Ag$_{4}$C$_{4}$N$_{4}$Te$_{3}$S (space group Pm), under biaxial strain of +4.5% in the (001) plane, other dimensions fixed by DFT (r2SCAN) (remark: doubtful) => extinction coefficient k at 589 nm 0.025
MgHg3Se2Te2 (space group Cmm2), on the lattice of MgCd3Se2Te2 by DFT-PBEsol (remark: doubtful) => extinction coefficient k at 589 nm 1.334
V$_{2}$In (space group Cmcm) by DFT (r2SCAN) (remark: doubtful: two programs disagree under PBEsol) => extinction coefficient k at 589 nm 3.161
Ga$_{4}$AlP$_{2}$As$_{3}$ (space group Imm2), under biaxial strain of +2.4% in the (010) plane, other dimensions fixed by DFT-PBEsol (remark: doubtful) => extinction coefficient k at 589 nm 0.671
In$_{2}$GaP$_{2}$As (space group Immm), under 5 GPa pressure by DFT-PBEsol (remark: doubtful) => extinction coefficient k at 589 nm 3.062
orthorhombic GeS, strained +5.4% in shear between [010] and [001] by DFT (r2SCAN) (remark: doubtful) => extinction coefficient k at 589 nm 0.396
MgCd$_{3}$Se$_{2}$Te$_{2}$ (space group Cmm2) by DFT (r2SCAN) (remark: doubtful) => extinction coefficient k at 589 nm 0.247
CdHg$_{3}$MgSe$_{5}$ (space group Imm2), under 1.5 GPa pressure by DFT-PBEsol (remark: doubtful) => extinction coefficient k at 589 nm 0.911
4H-Ge, strained +4.5% in shear between [11$\bar{2}$0] and [1$\bar{1}$00] by AM05 => extinction coefficient k at 589 nm 1.832, refractive index n (λ = 193 nm) 0.832, extinction coefficient k at 193 nm 2.610; vs measured: unstrained Ge (diamond, Fd-3m): refractive index = 4 (300 K)
Mg$_{2}$Sn$_{2}$STe$_{3}$ (space group P4mm) by DFT (r2SCAN) (remark: doubtful) => extinction coefficient k at 589 nm 1.520
Bi$_{3}$SbSe$_{2}$Te$_{4}$ (space group Pm) by Hartree-Fock (remark: doubtful) => extinction coefficient k at 589 nm 0.000
chalcopyrite AgGaSe$_{2}$ by hybrid DFT (HSE06) (remark: doubtful: two programs disagree under PBEsol) => extinction coefficient k at 589 nm 0.217
W$_{2}$RuCo$_{3}$ (space group R$\bar{3}$m) by DFT (r2SCAN) (remark: doubtful: two programs disagree under PBEsol) => extinction coefficient k at 589 nm 4.288, extinction coefficient k at 193 nm 2.514
Lu$_{2}$S$_{3}$ (space group Pnma) by HSE06+D3(BJ) (remark: doubtful) => extinction coefficient k at 589 nm 0.060
SbAs3Se2Te4 (space group Pm) by BEEF-vdW (remark: doubtful) => extinction coefficient k at 589 nm 4.955
Ti$_{3}$Ta$_{5}$ (space group P4/mmm) by r²SCAN-L (remark: doubtful) => extinction coefficient k at 589 nm 2.150